Calculated properties

compound & case & method & remark & result \\
\hline
nitrided SiO₂/4H-SiC(11-20) & Si atom (bonded to 1 O at 1.60 Å, 1 N at 1.76 Å and 2 C at 1.84 to 1.88 Å; 1.8 Å from the defect's centre; 0.8 Å into the 4H-SiC from the interface) at a C dangling bond (backed by three Si) (charge 0; spin moment 1 μB; 0.8 Å into the 4H-SiC from the interface) in a stack & HSE06 ΔSCF & atoms' shifts narrowly missed their lab check; one small model of the interface; the mean of any spin-split line; the frozen core made Si's shifts 12% too large in test molecules & Si 2p core-level shift relative to the mean binding energy inside defect-free 4H-SiC 0.86 eV \\
HfO₂/nitrided SiO₂/Si(001) & mean line of the regular Si atoms inside the amorphous SiO2 on the channel's lower face in a stack & PBEsol ΔSCF on HSE06 geometries & one small model of the interface; the frozen core made Si's shifts 12% too large in test molecules; includes this model's interface dipole & ΔBE(Si 2p) vs. the mean in the Si interior 3.47 eV \\